Q: What does r²SCAN+D3(BJ) give for sodium bismuth fluoride [R-3m, no. 166]?
A: The E$_{f}$ is -2.70 eV atom⁻¹.